First-principles data

* low-density non-crystalline InGaZnO4 (mass density 5.53 g/cm³), O atom (of a hydroxyl; neighbours Zn at 1.93 Å (which has 4 O), Zn at 1.98 Å (5 O); H at 0.973 Å; 0.97 Å from the defect) at interstitial H (charge -1; as a hydroxyl; nearest metals Zn at 2.4 Å, Zn at 2.6 Å, In at 2.8 Å, Zn at 3.2 Å and In at 3.3 Å): r2SCAN (remark: such values missed their lab check; a learned potential made the glass; metals trap two of the electrons, and in HSE06 such forms are almost never as stable as charge +1) NQCC C_Q for ¹⁷O -6.17 MHz, quadrupolar asymmetry parameter η_Q 0.68